[r²SCAN] A-type lanthanum(III) oxide, Y on the La site neighboring Zr on the La site (Y_La–Zr_La), defect charge +1, O site with CN = 4, host d(O–La) = 2.37–2.45 Å (remark: such values missed their lab check, which had only other elements): initial-state La 3d binding-energy shift from the perfect crystal (one atom 3.1 Å from the defect's centre) = 0.05 eV, initial-state La 3d binding-energy shift from the perfect crystal (mean over 2 atoms 3.6 Å from the defect's centre) = 0.11 eV, initial-state La 3d binding-energy shift from the perfect crystal (mean over 2 atoms 4.3 Å from the defect's centre) = 0.29 eV
[rev-vdW-DF2] α-cristobalite SiO2(101) with 4.9 single silanols per nm², band of the Si-O stretch of O bonded to Hf and Si (mixed with the Hf-O stretch of O bonded to Hf and Si; one mode per cell) at the reacting site after the step O-Hf(C5H5)2Cl* + H2O → O-Hf(C5H5)2(OH)* + HCl (earlier: HfCp2Cl2 binds at O-H and loses Cl as HCl), 1.6 nm² cell (remark: such values missed their lab check in r2SCAN+rVV10; the product may have lower forms): harmonic wavenumber = 1039 cm-1
[r2SCAN-D4/SMD//B3LYP-D4] aqueous cleavage of the Si-O bond of Si(OH)-O at a corner of the cube Si8O12, whose other corners bear H (a cluster model of SiO2) by H3PO4, microsolvated by 3 extra waters, 1 mol/L etchant, associative route (remark: this method missed its lab check): Gibbs energy of the product complex relative to the separated reactants (25 °C) = 18.0 kJ/mol
[HSE06] aluminium nitride (AlN), Ge on the Al site neighboring H in an interstitial position (Ge_Al–H_i), charge +1, spin 1/2, about Cs symmetry, nucleus: Al with 4 N at 1.88 to 1.96 Å and 1 H at 1.99 Å, 1.99 Å from the atom with the most spin, mean of 2 alike (remark: this charge is never the stable one): quadrupole coupling eQVzz/h of ²⁷Al = 6.47 MHz, field-gradient asymmetry η = 0.12, net spin on the atom (in its Voronoi cell) = 0.004 electrons, net s spin on the atom (in its PAW sphere) = -0.002 electrons, net p spin on the atom (in its PAW sphere) = -0.003 electrons, net d spin on the atom (in its PAW sphere) = 0.007 electrons
[optB88-vdW//rev-vdW-DF2] reaction Rh(MeCp)(chd)* → Rh(chd)* + (MeCp)* on Rh(211), chd: 1,3-cyclohexadiene (remark: the same calculation in rev-vdW-DF2 missed its lab check; an adsorbate's ring lies on the surface, and has nearly left its metal; no saddle, as the path falls straight to the products): energy of the proposed path's top above the adsorbed reactant = 0.12 eV
[r2SCAN with a full core hole] amorphous indium zinc oxide with an atomic In:Zn ratio of 1:1, O atom (of a hydroxyl; neighbours In at 2.19 Å (which has 5 O), In at 2.27 Å (6 O), In at 2.29 Å (6 O); H at 0.987 Å; 0.99 Å from the defect) at interstitial H (charge +1; as a hydroxyl; nearest metals In at 2.6 Å, In at 2.7 Å, In at 2.8 Å, Zn at 3.0 Å and In at 3.1 Å) (remark: such values missed their lab check; a learned potential made the glass): shift of the onset of the O K-edge absorption (relative to the same atom without the defect) = 2.02 eV, shift of the centroid of the O K-edge absorption (relative to the same atom without the defect) = 1.34 eV
[LDA] Ruddlesden-Popper Sr3Ti2O7, (001) film clamped to the lattice of SrRuO3, space group I4/mmm, the ideal Ruddlesden-Popper cell's axes a ≤ b (remark: the same calculation in r2SCAN+rVV10 missed its lab check; r2SCAN+rVV10 missed a lab check of how strain shifts anatase's soft mode): soft-mode share of the ionic permittivity along a = 0.46, soft-mode share of the ionic permittivity along b = 0.46
[LAK on r2SCAN geometries] non-crystalline InGaZnO4, H atom (neighbours Zn at 1.62 Å (which has 3 O), In at 1.90 Å (5 O); nearest O at 2.70 and 2.80 Å) at interstitial H (charge -1; as H on metal; nearest metals Zn at 1.6 Å, In at 1.9 Å, Zn at 2.5 Å, Ga at 3.5 Å and Ga at 3.5 Å) (remark: such values missed their lab check, which had only other elements; a learned potential made the glass; usually not the lowest form at this charge): quadrupole coupling C_Q of ²H = 0.084 MHz, field-gradient asymmetry η = 0.16
[r²SCAN] hafnium zirconate (HfZrO4) in Pc, no. 7, Ga on the Hf site neighboring an O-site vacancy (Ga_Hf–V_O), on the O sublattice with 2 Hf and 1 Zr neighbours, average bond length 2.11 Å, total magnetization 1 μB for q = -2 and 0 μB for q = -3 (remark: it has rearranged away from the named sites; such barriers missed their lab check, and real ones can be far lower): classical capture barrier from the configuration-coordinate curves (electron capture at charge -2) = 0.14 eV, Marcus capture barrier (electron capture at charge -2) = 0.14 eV
[transition-state theory on r2SCAN+rVV10] H-saturated 4H-SiC(0001), reaction SiH4(g) + H* → SiH3* + H2(g) (exchange with a surface group; the molecule's Si atom gives one of its own H atoms to the leaving group, and takes the surface's) at a surface Si atom, in-plane supercell area 0.98 nm² (remark: not checked against measurements): log10 of the rate of crossing the barrier in s⁻¹ (from the gas at 1 Torr, per free site, 1100 °C) = -1.7, log10 of the rate of crossing the barrier in s⁻¹ (from the gas at 1 Torr, per free site, 1350 °C) = -0.3, log10 of the rate of crossing the barrier in s⁻¹ (from the gas at 1 Torr, per free site, 1600 °C) = 0.7
[r2SCAN+rVV10 with PBEsol's Born charges and ε∞] perovskite SrZrO3 with 1 Al for Zr and 1 interstitial H in 8 formula units, lowest arrangement found, stress-free, space group P1, pseudocubic axes a ≤ b ≤ c, single domain at 0 K and fixed strain (remark: not checked against measurements; the cell is polar, so this may be a frozen ferroelectric's response): permittivity between fields of ±1 MV/cm (along c) = 37.3, polarization induced by 1 MV/cm (along c, in the stiffer sense) = 3.21 μC/cm², energy density stored at 1 MV/cm (along c, in the stiffer sense) = 1.59 J/cm³, polarization induced by 1 MV/cm (along c, in the softer sense) = 3.23 μC/cm², energy density stored at 1 MV/cm (along c, in the softer sense) = 1.61 J/cm³
[HSE06 on r2SCAN geometries] amorphous indium zinc oxide with an atomic In:Zn ratio of 2:1, hydroxyl's H at an O vacancy holding two H (charge +2) (remark: such values missed their lab check, which had only other elements; a learned potential made the glass; some sites include a lasting rearrangement of the glass): size of the quadrupole coupling C_Q of ²H (mean over 8 sites) = 0.249 MHz, size of the quadrupole coupling C_Q of ²H (lowest of 8 sites) = 0.139 MHz, size of the quadrupole coupling C_Q of ²H (highest of 8 sites) = 0.305 MHz, scatter (1σ) of the size of the quadrupole coupling C_Q of ²H (over 8 sites) = 0.055 MHz
[HSE06 ΔSCF on r2SCAN geometries] amorphous In-Ga-Zn-O (In:Ga:Zn = 3:2:1), In atom (neighbours O at 2.06, 2.13, 2.25 and 2.54 Å; H at 1.71 Å; nearest metal Zn at 3.05 Å; 1.71 Å from the defect) at an O vacancy with one H 2.8 Å away (charge -1; as H on metal; the missing O was bonded to 4 In; the metals nearest to the vacant site are In at 1.7 Å, In at 2.0 Å, In at 2.2 Å, In at 2.4 Å and Ga at 3.4 Å) (remark: not checked against measurements; a learned potential made the glass; it may ionize in a larger cell; metals trap two of the electrons, and in HSE06 such forms are almost never as stable as charge +1; without the cell's charged background, about 0.2 eV higher per unit of positive charge): core-level In 3d binding-energy shift (relative to its element's mean in the defect-free film) = -0.23 eV
[LAK with a full core hole on r2SCAN geometries] amorphous gallium zinc oxide with an atomic Ga:Zn ratio of 5:1, O atom (neighbours Ga at 1.80 Å (which has 4 O), Ga at 1.81 Å (4 O); 3.35 Å from the defect) at an O vacancy (charge 0; the missing O was bonded to 3 Ga; nearest metals Ga at 1.5 Å, Ga at 1.7 Å, Ga at 2.4 Å, Ga at 3.1 Å and Ga at 3.4 Å), spectral broadening 1 eV, measured ZnO peak used as the energy calibration standard (remark: not checked against measurements; a learned potential made the glass): peak cross-section of the O K-edge absorption (1st of 3 peaks) = 1.04 Mb, peak cross-section of the O K-edge absorption (2nd of 3 peaks) = 0.77 Mb, peak cross-section of the O K-edge absorption (3rd of 3 peaks) = 0.33 Mb
[LDA] polar o-HfO2 with 12.5% of the cations replaced by Pr and 3.12% of the O sites left vacant as compensation, zero stress, single Hf28Pr4O62 SQS, lowest-energy unconstrained switching path found, 32 f.u. reversed (remark: not checked against measurements; the polar phase is strongly distorted): switching barrier = 66.4 meV per formula unit
[r2SCAN+rVV10] β-Si3N4(0001) with 6.0 NH2 and 6.0 NH per nm², band of the rock of NH2 bonded to Si (one mode per cell) at the reacting site after the step N-HfCl2(NH2)* + NH3 → N-HfCl(NH2)2* + HCl (earlier: HfCl4 binds at N-H and loses Cl as HCl, then NH3 replaces the grafted group's Cl with NH2, releasing HCl), 1.5 nm² cell (remark: the product may have lower forms; less sure, as it couples to atoms that were held): share of the named motion in the band = 79 %
[HSE06] N dangling bond (backed by two Si) with S in place of the N near the interface of nitrided SiO2 on Si(110), z = 0.2 Å into Si, with z = 0 at interface 2 (remark: one site in one model; the defect moves or rebonds away from this site; not checked against measurements): passivation reaction energy (negative if exothermic) exchanging atoms with orthorhombic S8 and N2 molecules (Fermi level at mid-gap of Si) = 0.10 eV
[r²SCAN] additional C atom in a-Ta75Si25, in one cell, at the highest saddle of the easiest endless path, with nearby atoms Si 2.02, Ta 2.05, Ta 2.06, Ta 2.13, Ta 2.45 Å away (remark: a learned potential made the glass): Bader charge of C = -1.85 e, rough partial volume of C = 7.7 Å³, largest displacement of a host atom (one of Ta) = 0.88 Å
[r2SCAN + T-matrix] c-boron monoarsenide, F in an interstitial position (F_i), charge state +1 (remark: not checked against measurements; rough, as an atom is too loosely held to be harmonic; its structure depends on the supercell's size): lowest resonant phonon-scattering frequency (sharp or broad, from the scattering phase shifts) = 0.57 THz
[r2SCAN ΔSCF] amorphous In-Ga-Zn-O (In:Ga:Zn = 1:4:1), defect-free (remark: such values missed their lab check; a learned potential made the glass): change in the mean binding-energy difference O 1s less Ga 2p (relative to crystalline β-Ga2O3, mean over 8 quenched samples) = -0.17 eV, change in the mean binding-energy difference O 1s less Ga 2p (relative to crystalline β-Ga2O3, lowest of 8 quenched samples) = -0.25 eV, change in the mean binding-energy difference O 1s less Ga 2p (relative to crystalline β-Ga2O3, highest of 8 quenched samples) = -0.11 eV, scatter (1σ) of the change in the mean binding-energy difference O 1s less Ga 2p (over 8 quenched samples) = 0.05 eV, change in the mean binding-energy difference O 1s less In 3d (relative to crystalline In2O3, mean over 8 quenched samples) = 0.25 eV, change in the mean binding-energy difference O 1s less In 3d (relative to crystalline In2O3, lowest of 8 quenched samples) = 0.12 eV
[DD-PBE0 on HSE06 geometries] monoclinic hafnium dioxide, Mg on the Hf site neighboring W on the Hf site (Mg_Hf–W_Hf), charge -1, spin 1/2, about C1 symmetry, nucleus: Hf with 7 O at 2.04 to 2.23 Å, 3.42 Å from the atom with the most spin (remark: hardly checked against measurements for such a metal; the isotropic part lacks core polarization): isotropic ¹⁷⁷Hf hyperfine coupling a = 22.8 MHz, axial ¹⁷⁷Hf hyperfine coupling b (A∥ = a + 2b) = 0.84 MHz
[r²SCAN] Mn replacing Al at the coincidence heterointerface of RuAl(110) and the N-terminated (111) face of TiN, lowest-energy site, one solute atom per 1.64 nm², 13:21 surface unit cell match, twist angle 11.3°, TiN strain 1.7% and -1.2% (remark: an idealized interface, with no sites tried inside the TiN): shortest Mn-N distance from the solute = 2.11 Å, shortest Mn-Ru distance from the solute = 2.59 Å, shortest Mn-Ti distance from the solute = 2.83 Å, Bader charge of the Mn solute = 0.96 e, Hirshfeld magnetic moment of the Mn solute = 3.41 μB, Voronoi volume of the Mn solute = 12.5 Å³
[r²SCAN] gallium(III) antimonide (GaSb), H in an interstitial position neighboring H in an interstitial position (H_i–H_i), charge 0, C1 but nearly Cs symmetry, local vibrational mode: the highest of 4, mainly a stretch of H-H: anharmonic fundamental wavenumber (along this mode alone) = 3807 cm-1, anharmonic first-overtone wavenumber = 7294 cm-1, anharmonic fundamental wavenumber (with D in place of both H) = 2757 cm-1, anharmonic H/D wavenumber ratio = 1.381, anharmonic change of the wavenumber (from the harmonic one) = -7.4 %
[r²SCAN] Si dangling bond with three O neighbors and an added Br atom near the polar 4H-SiC/SiO2 interface, 4.6 Å into the amorphous SiO2 from interface 1, the Si face (0001) of 4H-SiC against SiO2 (remark: one site in one model; shallow levels aren't counted; a lower structure may be missing): stable charge across the gap of 4H-SiC = 0.00 e
[r2SCAN-D4/SMD//B3LYP-D4] the aqueous cleavage of the Si-O bond of Si(OH)F2-OSi(OH)3 (a cluster model of SiO2) by F⁻ with NH4⁺, 3 further explicit waters, etchant at 1 mol/L, its parts already together, associative path (remark: this method missed its lab check): Gibbs energy barrier at 25 °C (largest rise from the reactants or any minimum reached first) = 53.9 kJ/mol, log10 of the Eyring rate per bond in s⁻¹ (25 °C, 1 mol/L of preassociated etchant) = 3.4
[harmonic transition-state theory on r2SCAN+rVV10//rev-vdW-DF2] RuHF4* + H* -> RuF4* + H2* on Al/Ru-terminated RuAl (110) (remark: the same calculation in rev-vdW-DF2 missed its lab check on barriers; the energy of spin polarization is rev-vdW-DF2's; only an estimate, as no saddle converged; the slab's lower magnetic state isn't used): log10 of the backward rate constant in s⁻¹ (300 °C, per site at unit coverages) = 1.1
[optB88-vdW//rev-vdW-DF2] SiH3 on Si-terminated TaSi2(10-12) with 11.8 preadsorbed Si atoms per nm², slab cell with a surface area of 1.53 nm² (remark: the same calculation in rev-vdW-DF2 missed its lab check on clean surfaces): formation energy (against SiH4(g) and H2(g)) = -0.85 eV, change in adsorption energy from the clean surface (positive if weaker) = -0.02 eV
[HSE06 ΔSCF on r2SCAN+rVV10 geometries] Si(111) with a full monolayer of Cl, one bound to each top Si atom, F atom (bonded to Si of the surface; F-surface Si 1.60 Å) of reacted ClF3 (split into Cl (on Si), 2 × F (on Si) and Cl2FSi (with Cl2Si from the slab, with no bond to the surface)), adsorbed at a surface density of 0.87 × 10¹⁴ per cm² (remark: not checked against measurements; other products may be lower): core-level F 1s binding-energy shift (relative to F bonded to Cl in gaseous ClF3, a mean over 3 such atoms) = -2.26 eV
[GGA-PBEsol] Tl substituting for Au at the Σ9 (221)[1-10] symmetric tilt grain boundary in fcc Au, one Tl atom per 0.51 nm² of boundary, pulled along its normal at 0 K with the lateral lattice held, 76-site bicrystal 5.8 Å across at its narrowest with boundaries 13 Å apart (remark: not checked against measurements): change in the ideal tensile strength from the clean boundary's = -22.5 %
[transition-state theory on PBEsol with r2SCAN+rVV10's prefactor] Sn adatom on clean wz-ZnO(10-10), single-adatom limit (remark: the same calculation in r2SCAN+rVV10 missed its lab check on barriers; the adatom is metastable, as it's lower once it enters or rearranges the surface; assumes that the spin changes freely along the path; the prefactor is assumed, and may be tenfold off): rate per path of hopping in the easiest direction (25 °C) = 2.4e+09 s⁻¹, rate per path of hopping in the easiest direction (100 °C) = 1.3e+10 s⁻¹, rate per path of hopping in the easiest direction (250 °C) = 9.5e+10 s⁻¹, rate per path of hopping in the easiest direction (400 °C) = 2.8e+11 s⁻¹
[HSE06 on r2SCAN geometries] amorphous In-Ga oxide (In:Ga = 2:1), Ga atom (bonded to 5 O at 1.83 to 2.23 Å), defect-free, quenched sample 8 (remark: such values missed their lab check; a learned potential made the glass): quadrupole coupling C_Q of ⁷¹Ga = 22.2 MHz
[PBEsol ΔSCF on r2SCAN+rVV10 geometries] bare Ta(110) slab, C atom (in CH3In; bonded to 3 H and In) of reacted InMe3 (split into CH3In (on Ta) and 2 × CH3 (on Ta)), adsorbed at a surface density of 0.81 × 10¹⁴ per cm² (remark: not checked against measurements; other products may be lower; a charge-transfer final state, so the main line may lie higher): core-level C 1s binding-energy shift (relative to C bonded to 3 H and In in gaseous InMe3, after adding the adsorbate-free surface's work function) = -0.83 eV